AgCu₃S₈Si₂Zn₂ (C2) by PBEsol → heat of formation -0.55 eV/atom
GaRe₅ (Cmmm) by SevenNet-l3i5 (machine-learned potential) → heat of formation 0.15 eV/atom